Computed values

* Ti1 W1 in #65: PBE lattice parameter along the a axis 3.176 angstrom, b lattice parameter 4.555 angstrom, cell parameter along the c axis 4.471 angstrom, mass per unit volume 11.90 g/cm³, average nearest-neighbor distance ⟨dNN⟩ 2.742 angstrom, minimum atomic pair distance r_min 2.742 angstrom
* MgTiSnO5 in Cmc21: rigid-ion Morse (force field) polycrystalline transverse sound velocity 4.028 km s⁻¹, θD from the mean sound velocity 580.1 K
* ordered Sc0.6In0.4N in #71, (010) surface plane, thickness t = 4.6 Å: PBE CBM depth below vacuum 2.98 eV
* C54 TiSi2 in Fddd, (010) surface, 8.1 Å film: PBE near-Fermi-level density of states (DOS, window half-width ≈ 0.2 eV) 0.522 states/eV per atom
* ordered Hf0.6Zr0.4STe in #156: PBE+D3(BJ) lattice parameter along the a axis 3.737 angstrom, cell parameter along the c axis 31.15 angstrom
* yuanjiangite (AuSn), (11-20) surface plane, thickness t = 8.6 Å: PET-OMAD-S (machine-learned potential) surface energy 0.78 J m⁻²
* Sn2CGe in P-4m2, neutral C-on-Ge antisite, 32-atom cell: PBEsol near-Fermi-level density of states (DOS, window half-width ≈ 0.4 eV) 0.182 states/eV per atom
* Al2 N1 P1 in #156: PBEsol Hill-averaged shear modulus GH 55.07 GPa, isotropic Young's modulus in the Voigt–Reuss–Hill (VRH) scheme 142.8 GPa, elastic constant C11 184.2 GPa, elastic constant C12 82.89 GPa, elastic constant C13 66.99 GPa, elastic constant C33 255.6 GPa
* Ba2SnO4 (dibarium stannate) in #139, (001) surface plane, thickness t = 13.4 Å: PBE surface energy 0.46 J m⁻²
* ZrPt2Se2S4, sheet: GFN1-xTB (tight binding) (remark: doubtful) me* 0.81 m₀
* Cd1 Mo1 O6 Si1 in #149, neutral Mo interstitial (Mo_i), periodic cell with 27 atoms: r2SCAN (remark: doubtful) net spin magnetisation per cell 0.469 Bohr magnetons, highest spin moment of any atom 1.921 Bohr magnetons
* GaBSb2 in R3m, Se substituting for Sb (next to 3 B and 1 Ga), 1 in 14: r2SCAN (remark: doubtful: it includes the strain energy of another functional's geometry) substitutional energy 0.92 eV